First-principles data

Formula; Space group; Functional; Remark; Mixing enthalpy with respect to P312 TlHgInCl6 and P312 TlHgInBr6 [meV per atom]
TlHgInBrCl5; P1; LAK; doubtful: it includes the strain energy of another functional's geometry; -3.145